Calculated properties

1. LISe (LiInSe₂) in P3m1, #156: DFT-PBEsol volumetric mass density 4.523 g cm⁻³, average nearest-neighbor distance ⟨d_NN⟩ 2.516 angstrom, unit-cell edge length a 4.172 angstrom, cell parameter along the c axis 6.810 angstrom, average Se-site bond length (4 nearest neighbors) 2.573 angstrom [measured: LiInSe2 (orthorhombic, Pna21): density 4.47 g/cm³]
2. β-YDS in C2/m, #12: MACE-MPA-0 (machine-learned potential) heat of formation -3.40 eV/atom